Computed values

Within r2SCAN, an O atom (bonded to 2 In and 2 Ga; 2.92 Å from the defect) at an O vacancy holding one H (charge -1; as H on metal; the missing O was bonded to 2 In and 2 Zn; nearest metals Zn at 2.1 Å, In at 2.2 Å, In at 2.3 Å, Zn at 2.3 Å and Ga at 3.4 Å) in reduced-density amorphous InGaZnO4 (ρ = 5.24 g cm⁻³) (remark: such values missed their lab check; a learned potential made the glass; it may ionize in a larger cell; metals trap two of the electrons, and in HSE06 such forms are almost never as stable as charge +1; the sign means little, as η is near 1) is found to have a ¹⁷O NMR quadrupolar coupling parameter C_Q of 2.59 MHz and an asymmetry parameter of the nuclear quadrupole interaction of 0.99.